C2/m AlWO4(20-1) on I4/mmm Sr2TiO4(110) | r²SCAN+rVV10 | work of separation: 1.59 J m⁻² | closest atomic contact across the interface: 1.79 Å | interface dipole Δ: 1.42 eV
I41/amd TiO2(112) on P63mc ZnO(11-20) | r²SCAN+rVV10 | work of separation: 1.63 J m⁻² | closest atomic contact across the interface: 1.91 Å | interface dipole Δ: 1.20 eV
P63/mmc ZrNi3(0001) on Fm-3m Cu(111) | r²SCAN+rVV10 | work of separation: 3.64 J m⁻² | closest atomic contact across the interface: 2.33 Å | work function difference (film minus the substrate): -0.214 eV
P-3m1 AgScSe2(10-10) on R-3m YOF(0001) | r²SCAN+rVV10 | work of separation: 0.693 J m⁻² | closest atomic contact across the interface: 2.01 Å | interface dipole Δ: 2.09 eV
Fm-3m LaSe(100) on Fm-3m GeTe(100), coincidence cell 2 | r²SCAN+rVV10 (remark: this method failed a lab check: work of separation) | work of separation: 0.974 J m⁻²
Im-3m W(110) on Pnma BiF3(101) | r²SCAN+rVV10 (remark: this method failed a lab check: work of separation) | work of separation: 1.63 J m⁻²
bilayer ZrNCl | r²SCAN+rVV10 | work of separation: 0.242 J m⁻² | interlayer sliding stiffness: 11.4 GPa/nm | vertical separation Δz from the lower layer's top atom to the upper layer's bottom atom: 3.01 Å
Fm-3m GeTe(110) on Pnma LaScO3(001) | r²SCAN+rVV10 | work of separation: 1.02 J m⁻² | closest atomic contact across the interface: 1.91 Å | interface dipole Δ: 1.77 eV
P42/mnm SnO2(100) on P42/m PdS(101) | r²SCAN+rVV10 | work of separation: 0.853 J m⁻² | closest atomic contact across the interface: 2.07 Å | interface dipole Δ: 0.944 eV
R-3c Cr2O3(01-12) on R-3c Al2O3(01-12), coincidence cell 2 | r²SCAN+rVV10 | work of separation: 4.13 J m⁻² | closest atomic contact across the interface: 1.86 Å | interface dipole Δ: -0.223 eV
C2/c GdNbO4(010) on 4H SiC(11-20) | r²SCAN+rVV10 | work of separation: 2.92 J m⁻² | closest atomic contact across the interface: 1.69 Å | interface dipole Δ: -1.11 eV
Pm-3m Pd3Sn(111) on Pm-3m CuAu3(111) | r²SCAN+rVV10 | work of separation: 2.75 J m⁻² | closest atomic contact across the interface: 2.75 Å | work function difference (film minus the substrate): -0.436 eV
Fd-3m Gd2Ti2O7(110) on Ama2 Sr2GeSe4(100), coincidence cell 2 | r²SCAN+rVV10 | work of separation: 1.04 J m⁻² | closest atomic contact across the interface: 2.47 Å | interface dipole Δ: 0.137 eV
Ni(111)/N-terminated TaN(11−21) (ε-TaN structure) | r²SCAN+rVV10 | work of separation: 3.18 J m⁻² | effective work of adhesion min(W_sep, 2γ_metal): 3.18 J m⁻² | equilibrium contact angle: 73.2 deg | interfacial distance: 1.06 Å
I222 Ag2BaSnSe4(001) on P63mc MgTe(10-10) | r²SCAN+rVV10 | work of separation: 0.471 J m⁻² | closest atomic contact across the interface: 2.66 Å | interface dipole Δ: -0.553 eV
I41/amd YPO4(100) on P63/mmc GaS(0001) | r²SCAN+rVV10 | work of separation: 0.349 J m⁻² | closest atomic contact across the interface: 2.97 Å | interface dipole Δ: 0.307 eV
I4/mcm Ta2Si(101) on P4/mbm V3B2(110) | r²SCAN+rVV10 | work of separation: 5.26 J m⁻² | closest atomic contact across the interface: 2.10 Å | work function difference (film minus the substrate): -1.29 eV
Pm-3m MgAu(100) on Fd-3m MgIn2S4(100) | r²SCAN+rVV10 (remark: this method failed a lab check: work of separation) | work of separation: 1.42 J m⁻²
I4/mcm Mo5Si3(101) on P63mc AlN(11-20) | r²SCAN+rVV10 (remark: this method failed a lab check: work of separation) | work of separation: 2.65 J m⁻²
Pnma SnSe(100) on I41/amd YVO4(110) | r²SCAN+rVV10 | work of separation: 0.320 J m⁻² | closest atomic contact across the interface: 2.76 Å | interface dipole Δ: -0.217 eV
P42/nmc Zn3P2(001) on I4mm Pb2ZrTiO6(110) [perovskite (100)] | r²SCAN+rVV10 | work of separation: 0.719 J m⁻² | closest atomic contact across the interface: 2.02 Å | interface dipole Δ: 0.0742 eV
I222 Ag2BaSnS4(010) on R-3m Ba2PCl(0001) | r²SCAN+rVV10 | work of separation: 0.645 J m⁻² | closest atomic contact across the interface: 2.83 Å | interface dipole Δ: 0.345 eV
bilayer VRuTe4 | r²SCAN+rVV10 (remark: this method failed a lab check: work of separation) | work of separation: 0.377 J m⁻²
R-3m NaLuS2(10-14) on Pm-3m SrTiO3(100) | r²SCAN+rVV10 | work of separation: 1.69 J m⁻² | closest atomic contact across the interface: 2.37 Å | interface dipole Δ: 0.457 eV